crystal; symmetry; system; method; distance from Si to its nearest atom (at the core) [Å]; Löwdin charge of Si (at the core) [e]; distance of its best site from the core's centre [Å]; excess Voronoi volume of its best site in the clean core [%]
Ta; No. 229; Si on Ta's site at the ⟨100⟩ edge dislocation, b = ⟨100⟩, ξ ∥ ⟨011⟩, (011) glide plane, defect repeated periodically every 9.3 Å along the line; GGA-PBEsol; 2.60; -0.25; 1.3; -9.6